Computed values

Within LDA, Ta₂NbN₃ (space group P-62m) (-1.5% isotropic strain within the (0001) plane) is found to have a DOS near E_F (about ±0.4 eV) of 0.078 states/eV per atom.